Calculated properties

Calculations on a vanadium interstitial in diamond cubic Si (Fd-3m) with r²SCAN (remark: this charge state isn't settled) yield a distance between V and its nearest neighbor Si in the 0 charge state of 2.36 Å.